Within DFT-HSE06, BaZrSi3O9 [P-6c2] is found to have a calculated energy gap of 6.52 eV. K2NiF4-type dibarium stannate was studied in TASK, where its calculated energy gap equals 4.23 eV. RbK2(CO3)F [C2] was studied in DFT-r2SCAN, where its calculated energy gap equals 4.54 eV. Within DFT-r2SCAN, MnFe4Ge6 [C2] is found to have a calculated energy gap of 0.00 eV.